DFT results

| Compound | Symmetry | Method | E<sub>f</sub> [eV/atom] | expt. |
|---|---|---|---|---|
| SnTiSc | No. 194 | DFT (PBE) | -0.39 | - |
| CoCuYBaO<sub>5</sub> | No. 99 | DFT (r2SCAN) | -2.29 | - |
| PbI<sub>2</sub> | No. 164 | DFT (PBE) | -0.67 | formation enthalpy = -175.48 kJ/mol (298 K) |
| Os<sub>2</sub>B<sub>3</sub> | No. 194 | DFT (PBE) | -0.25 | - |